DFT results

Crystal	Space group	Method	Result
V2Si2O7	Fd-3m, no. 227	hybrid DFT (HSE06)	computed band gap 3.65 eV
Sc6Al2N	Fm-3m, no. 225	DFT (PBEsol)	bulk modulus 83 GPa
LaAgZnAs2	P3m1, no. 156	r2SCAN+rVV10	density 6.82 g/cm³; energy above competing phases 28 meV/atom; cohesive energy 3.84 eV/atom
TaVSi4	P2, no. 3	r2SCAN, from the Fermi surface	mean plasma frequency 2.85 eV